Calculations on silicon impurity atoms dissolved in zirconium nitride (space group Fm-3m, no. 225) (chemical potentials bounded by the elemental phases or spontaneous vacancy formation, competing compounds not considered) with RPBE on r²SCAN geometries (remark: the same calculation in r2SCAN missed its lab check) yield an equilibrium activation energy of diffusion by Zr vacancies, from its most stable site (Zr-rich) of 7.13 eV, an equilibrium activation energy of diffusion by N vacancies, from its most stable site (Zr-rich) of 3.05 eV, an equilibrium activation energy of diffusion by Zr vacancies, from its most stable site (N-rich) of 3.26 eV and an equilibrium activation energy of diffusion by N vacancies, from its most stable site (N-rich) of 7.05 eV.

Calculations on cobalt impurity atoms dissolved in zirconium diboride (space group P6/mmm, no. 191) (chemical potentials bounded by the elemental phases or spontaneous vacancy formation, competing compounds not considered) with PBEsol on r²SCAN geometries (remark: the same calculation in r2SCAN missed its lab check; may not be converged with the cell's size; this route is in doubt) yield an equilibrium activation energy of diffusion by Zr vacancies, from its most stable site (Zr-rich) of 13.73 eV and an equilibrium activation energy of diffusion by Zr vacancies, from its most stable site (B-rich) of 6.83 eV.